LDA gives Si-doped tetragonal ZrO₂ (P42/nmc) with 6.25% of the cation sites substituted (film constrained in plane to the (001) net of the polar phase, biaxially strained by +2%, own lowest-energy orientation, alloy modeled by one Zr₃₀Si₂O₆₄ SQS) (remark: not checked against measurements; the tetragonal cell is distorted, and is tetragonal only on average) a mean optical permittivity of 5.28.
r2SCAN predicts that the 10 non-hydroxyl O atoms (those within 4 Å of the defect) at interstitial H (charge -1; as a hydroxyl; nearest metals Zn at 2.4 Å, Zn at 2.5 Å, In at 2.6 Å, In at 2.6 Å and In at 3.1 Å) in a-In–Ga–Zn–O with cation ratio In:Ga:Zn = 5:1:6 (remark: not checked against measurements; a learned potential made the glass; it may ionize in a larger cell; metals trap two of the electrons, and in HSE06 such forms are almost never as stable as charge +1; includes a lasting rearrangement of the glass; without the cell's charged background, about 0.2 eV higher per unit of positive charge) has a mean initial-state O 1s binding-energy shift (relative to the same atoms without the defect) of -0.14 eV.
PBE0-D3(BJ)/SMD//B3LYP-D4 with 12 explicit outer waters gives the formation of [Bi(C₃H₄N₂)(OH)(H₂O)₄]²⁺ and 3 H₂O from [Bi(H₂O)₈]³⁺ and C₃H₃N₂⁻ in aqueous solution (ligand, in any protonation state: pyrazole) (remark: the same calculation in ωB97M-V/SMD missed its lab check; the method's mean absolute error on like measurements is 2.2 log units) a log10 of the binding constant at 25 °C of 13.3.
LAK + Boltzmann transport with a constant mean free path predicts that Ba2Bi (I4/mmm) (r2SCAN structure) (remark: the same calculation in r2SCAN missed its lab check; without dispersion, so weakly bound layers or chains may lie too far apart; the mean Hall coefficient's sign depends on the scattering that is assumed; so anisotropic that a polycrystal's value can lie far from the mean) has an ordinary weak-field Hall coefficient at 295 K (negative if electron-like) (field along a) of -20.5 ×10⁻¹⁰ m³/C, an ordinary weak-field Hall coefficient at 295 K (negative if electron-like) (field along c) of -3.02 ×10⁻¹⁰ m³/C and an ordinary weak-field Hall coefficient at 295 K (negative if electron-like) (averaged over directions) of -14.7 ×10⁻¹⁰ m³/C.
HSE06 gives wurtzite AlN with In on 16.7% of the cation sites (stress-free, one quasi-random Al40In8N48 cell) a static permittivity perpendicular to c (at fixed strain) of 8.31 and a static permittivity along c (at fixed strain) of 9.69.
transition-state theory on r2SCAN+rVV10 (no better than guessing on published processes) predicts that the initial uptake of tetraisopropoxohafnium after the inhibitor acetic acid (100 Pa; a full layer wherever it stays) on clean W(110) surface versus an a-SiO₂ surface with 4.1 OH groups per nm² (precursor gas at 10 Pa) (remark: this method missed its lab check on sticking probabilities; first steps on ideal surfaces, not a film's selectivity; one patch of a glass that a learned potential made; the slab has a lower form; this approach missed its lab check on selectivity; uptake on SiO2 is rough; uptake on W(110) is rough) has a log10 of the uptake rate on W(110) over that on SiO2 (150 °C) of -48.0 and a log10 of the uptake rate on W(110) over that on SiO2 (250 °C) of -39.2.
r2SCAN gives an O atom (bonded to 3 Ga at 1.86 to 1.89 Å) in InGaZnO₄ (amorphous, low density, 5.53 g/cm³) (pristine structure from quench run 6) (remark: such values missed their lab check; a learned potential made the glass) a quadrupole coupling C_Q of ¹⁷O of 5.54 MHz and a field-gradient asymmetry η of 0.24.
r2SCAN gives a substitutional lithium impurity at the carbon site in beta-SiC (charge state +3, Li relaxed off-center, resembling an interstitial–vacancy pair) a distance from Li to Si (the 7th nearest Si among the neighbors of Li and of its starting site) of 3.76 Å and a stretching force constant between Li and Si (the 7th nearest Si among the neighbors of Li and of its starting site) of 0.0 eV/Å².